Simulation summary

We ran r²SCAN+rVV10 on the reaction In-O + HCl → In-Cl + H-O of one molecule with one In-O bond in amorphous In2O3 (at one 2.24 Å bond picked as typical, with the attacked In bonded to 6 O, and the leaving O to 4 In at angles of 90°, 110° and 167° to the bond, in the product) (remark: a learned potential made the glass; other bonds change too; the molecule falls apart with no barrier) and found that its leaving-group distance d(In–O_lg) at the attacked In is 3.33 Å, its In(attacked)–Cl(molecule) distance is 2.43 Å, its r(Cl_mol···H_transferred) is 2.00 Å and its d(O_leaving–H_transferred) is 0.97 Å.